First-principles data

DFT (PBE) gives wurtzite GaP (P6₃mc) (uniaxial strain ∥ [112̄0]: +1.6%) a hole mass (harmonic mean over directions) of 0.226 m_e, an energy relative to the unstrained cell of 2.083 meV/atom and a uniaxial stress, positive in tension of 1.989 GPa. When unstrained GaP (phase not stated) is measured, the hole mass is 0.6 m_e (4 K).
rSCAN predicts that SnSi₂CO₈ (C2) (remark: doubtful) has a hole mass (harmonic mean over directions) of 3.403 m_e.
mBJ predicts that HfSi₂GeO₈ (P1̄) has a hole mass (harmonic mean over directions) of 1.843 m_e.
DFT (PBEsol) gives Sc4Al3N7 (R-3m) (-1.5% biaxial strain in the (0001) plane) a hole mass (harmonic mean over directions) of 0.457 m_e, an energy relative to the unstrained cell of 8.207 meV/atom and a mean in-plane stress, positive in tension of -8.786 GPa.